Calculations on a neutral Ni interstitial in Zr3Ti4NiSi8 [Pm] (32-atom cell) with PBEsol (remark: doubtful: the average over energy may be far from the value at the Fermi level itself, and can even change the other way) yield a mean density of states in a window of roughly ±0.4 eV centred on EF of 0.444 states/eV per atom.

With optB86b-vdW, we obtain for Mg6InGa5 [C2/m] a mean density of states in a window of roughly ±0.4 eV centred on EF of 0.355 states/eV per atom.